When lime (CaO) is calculated with GGA-PBE, the lattice constant a is 4.831 Å, the density is 3.304 g/cm³, the mean distance to the nearest neighbour is 2.415 Å and the shortest distance between two atoms is 2.415 Å. Experiment gives CaO (Fm-3m) a = 4.8 Å (sodium chloride structure, 298 K) and a density of 3.32 g/cm³ (theoretical density).